DFT results

- triclinic TlPdS₂O₈ (space group No. 2): r²SCAN hole eff. mass (3° from [110]) 6.9 m₀, hole eff. mass (8° from [11̄0]) 7.2 m₀, m* of holes at 7° from the normal to (001) 39 m₀
- trigonal WHo₂Ba₃O₉ (space group No. 164): r²SCAN E_f -3.3 eV atom⁻¹